First-principles data

Within r2SCAN meta-GGA, tetragonal Pt3MnLa2Sb4 (P-4m2) is found to have a maximum sphere-projected spin moment of 3.92 μB.

monoclinic MoCrSr2O6 (C2/m) was studied in r²SCAN+U, where its maximum sphere-projected spin moment equals 2.31 μB.

Within r2SCAN meta-GGA, orthorhombic AlFeHf (Amm2) is found to have a maximum sphere-projected spin moment of 2.42 μB.

monoclinic Pa2LiRb3Te6 (C2/m) was studied in r²SCAN+rVV10, where its maximum sphere-projected spin moment equals 1.07 μB.

Within r2SCAN meta-GGA, monoclinic Sn3CoLa3 (C2/m) is found to have a maximum sphere-projected spin moment of 1.83 μB.

orthorhombic MnCa3O4 (Cmmm) was studied in r²SCAN+U, where its maximum sphere-projected spin moment equals 4.36 μB.

HfTi4Rh (C2/m) was studied in r2SCAN meta-GGA, where its maximum sphere-projected spin moment equals 0.30 μB.

BaAgPuO5 (C2/c) was studied in r²SCAN+U, where its maximum sphere-projected spin moment equals 1.16 μB, its average spin splitting within 1 eV below the valence band maximum equals 0.022 eV, its splitting between spin-up and spin-down bands averaged over the bottom 1 eV of empty states equals 0.023 eV and its energy difference E_non-AM − EAM between the most stable non-altermagnetic and altermagnetic orders equals 0.1 meV per magnetic atom.

Within r2SCAN meta-GGA, rhombohedral Co3FeSb12 (R-3) is found to have a maximum sphere-projected spin moment of 1.45 μB.

orthorhombic RuNi2Cr (Pmmn) was studied in r2SCAN meta-GGA, where its maximum sphere-projected spin moment equals 2.34 μB.

Within r²SCAN+U, rhombohedral SnSc2NiO6 (R3) is found to have a maximum sphere-projected spin moment of 1.71 μB.

Ni2MnGe (P4/mmm) was studied in r2SCAN meta-GGA, where its maximum sphere-projected spin moment equals 3.64 μB.